First-principles data

At the RPBE//rev-vdW-DF2 level, CH₃OH(ads) → CH₃O(ads) + H(ads) on Ru(0001) at a PhEt precoverage of 1.3 nm⁻² (1.59 nm² cell, PhEt: ethylbenzene) shows an activation barrier from the adsorbed reactant of 0.73 eV and a reverse activation barrier from the separately adsorbed products of 1.13 eV.
According to rev-vdW-DF2, the reaction CH3CHCH2* → CH2CHCH2* + H* on Ni-terminated δ-Ni2Si(100) (axes b < a < c) (remark: this method missed its lab check) has an activation barrier from the adsorbed reactant of 0.67 eV and an energy of the transition state relative to the gas-phase reactant of -0.71 eV.
At the r²SCAN+rVV10//rev-vdW-DF2 level, splitting of chemisorbed BH into boron and hydrogen adatoms on Mo(110) pre-covered by boron at 23.2 atoms/nm² (slab area 1.12 × 10⁻¹⁴ cm² per cell) (remark: the same calculation in rev-vdW-DF2 missed its lab check on clean surfaces' barriers) shows an activation barrier from the adsorbed reactant of 0.15 eV, a reverse activation barrier from the separately adsorbed products of 0.71 eV and an energy of the transition state less that on the clean surface, both relative to the gas of -0.61 eV.
At the optB88-vdW//rev-vdW-DF2 level, the reaction CCHCHCHC* → CHCHCHC* + C* on Si-terminated hexagonal MoSi2(10-11) (remark: the same calculation in rev-vdW-DF2 missed its lab check; the saddle has no imaginary mode on a rigid slab; the surface itself rearranges; the barrier may be too low, as DFT didn't follow the whole path) shows an activation barrier from the adsorbed reactant of 1.68 eV.
According to optB88-vdW//rev-vdW-DF2, the reaction ScCp2Cl* → ScCpCl* + (Cp)* on Al/Sc-terminated Al3Sc(111) (remark: the same calculation in rev-vdW-DF2 missed its lab check; DFT didn't follow the whole path) has an activation barrier from the adsorbed reactant of 0.25 eV and an energy of the transition state relative to the gas-phase reactant of -1.26 eV.
According to rev-vdW-DF2, the H-transfer step from adsorbed IrHF₅ to the Ir(111) surface, IrHF₅* → IrF₅* + H* (remark: this method missed its lab check) has an activation barrier from the adsorbed reactant of 0.09 eV.
At the r²SCAN+rVV10//rev-vdW-DF2 level, the reaction cyclo[CCCHCHCHCH]* → CCHCHCHCHC* on Rh(111) (remark: the same calculation in rev-vdW-DF2 missed its lab check; the barrier may be too low, as DFT didn't follow the whole path; the slab's lower magnetic state isn't used) shows an activation barrier from the adsorbed reactant of 0.78 eV.
At the RPBE//rev-vdW-DF2 level, the reaction Ti(CH3CH(CH3)O)(NH3)* → Ti(CH3CH(CH3)OH)(NH2)* on N/Ti-terminated TiN(100) (remark: a reactant or product has no intact minimum) shows an activation barrier from the adsorbed reactant of 1.06 eV.
According to rev-vdW-DF2, the reaction Ti(N(CH3)2)2Cl2* → Ti(N(CH3)2)Cl2* + N(CH3)2* on Si-terminated C54-TiSi2(111) precovered with 17.6 Si per nm² (1.36 nm² cell) (remark: this method missed its lab check on clean surfaces' barriers; the surface itself rearranges; the layer rearranges into a lower form than its reference; the layer has a lower arrangement that the search missed; the saddle has no imaginary mode on a rigid slab; counts from the reactant's rearranged layer; the search may have missed a lower arrangement of the layer; DFT didn't follow the whole path) has an activation barrier from the adsorbed reactant of 0.05 eV and a reverse activation barrier from the separately adsorbed products of 1.59 eV.
At the r²SCAN+rVV10//rev-vdW-DF2 level, the reaction CH2CCHCHCHCHCHCH* → CHCHCHCHCHCHCCH* + H* on Al-terminated θ-CuAl2(001) (remark: the same calculation in rev-vdW-DF2 missed its lab check) shows an activation barrier from the adsorbed reactant of 1.82 eV.
At the rev-vdW-DF2 level, CH₃C(CH₂)(CH₃)N* dissociation to CH₃C(CH₂)CH₃* and N* on β-Mo₂N(001) (Mo/N termination) (remark: this method missed its lab check) shows an activation barrier from the adsorbed reactant of 0.82 eV.
According to optB88-vdW//rev-vdW-DF2, dissociation of adsorbed SiHCl₂ into SiCl₂* and H* on Si-terminated NbSi₂(101̄2) (remark: the same calculation in rev-vdW-DF2 missed its lab check) has an activation barrier from the adsorbed reactant of 0.41 eV.
According to r²SCAN+rVV10//rev-vdW-DF2, dissociation of adsorbed CH₃C(CH)CH₂ into CH₃C(C)CH₂* and H* on Al-terminated RuAl(100) (remark: the same calculation in rev-vdW-DF2 missed its lab check) has an activation barrier from the adsorbed reactant of 1.17 eV.
At the r²SCAN+rVV10//rev-vdW-DF2 level, the reaction cyclo[CCHCHCHCH]* → CHCHCHCCH* on Si-terminated NiSi2(111) (remark: the same calculation in rev-vdW-DF2 missed its lab check) shows an activation barrier from the adsorbed reactant of 2.05 eV.
According to rev-vdW-DF2, the reaction CH3C* → CH3* + C* on Si-terminated HfSi(210) (axes b < c < a) (remark: this method missed its lab check) has an activation barrier from the adsorbed reactant of 2.00 eV.
At the r²SCAN+rVV10//rev-vdW-DF2 level, the reaction Si(CH3)2(N(C(CH3)(NCH3))(CH3))* → Si(CH3)(N(C(CH3)(NCH3))(CH3))* + CH3* on Cu(111) (remark: the same calculation in rev-vdW-DF2 missed its lab check) shows an activation barrier from the adsorbed reactant of 1.36 eV.
At the r²SCAN+rVV10//rev-vdW-DF2 level, the reaction CH3C(CH)NC(CH3)N* → CH3C(CH)N* + CH3CN* on Al/Ni-terminated NiAl(110) (remark: the same calculation in rev-vdW-DF2 missed its lab check) shows an activation barrier from the adsorbed reactant of 1.37 eV.
At the rev-vdW-DF2 level, RhH(PF₃)(ads) → Rh(PF₃)(ads) + H(ads) on RhAl(110) with mixed Al/Rh termination (remark: this method missed its lab check) shows an activation barrier from the adsorbed reactant of 0.28 eV.
According to r²SCAN+rVV10//rev-vdW-DF2, the reaction SiCl2* → SiCl* + Cl* on Si-terminated CoSi2(111) precovered with 16.1 Si per nm² (1.12 nm² cell) (remark: the same calculation in rev-vdW-DF2 missed its lab check on clean surfaces' barriers) has an activation barrier from the adsorbed reactant of 0.56 eV, a reverse activation barrier from the separately adsorbed products of 0.92 eV, an energy of the transition state relative to the gas-phase reactant of -1.56 eV and an energy of the transition state less that on the clean surface, both relative to the gas of 0.38 eV.
According to rev-vdW-DF2, the CH₃CO* fragmentation step giving CH₃* + CO* on an W(110) slab (remark: this method missed its lab check) has an activation barrier from the adsorbed reactant of 1.49 eV.